Crystal; Symmetry; Case; Theory; D(E) averaged from about 0.2 eV below to about 0.2 eV above EF [states/eV per atom]
Al3Cu(111) surface; Pm-3m, No. 221; film 9.0 angstroms in thickness; WC; 0.376
ordered In0.5Ga0.5Sb; Cm, No. 8; -; AM05; 0.369